According to r2SCAN+rVV10, acetylacetone (enol) adsorbed on bare tetragonal SrTiO3(001), SrO-ended (0.83 intact molecules per nm²) (remark: the real surface's reconstruction is left out; at best metastable, as a reacted form is lower in r2SCAN+rVV10; a bond of the surface opens) has an adsorption energy (negative if bound) of -1.91 eV.

According to RPBE//rev-vdW-DF2, adsorbed MoBr4 on Mo(110) with preadsorbed CH3 at 7.1 per nm² (in-plane cell area 1.12 nm²) (remark: the same calculation in rev-vdW-DF2 missed its lab check on clean surfaces) has an adsorption energy (negative if bound) of 1.40 eV.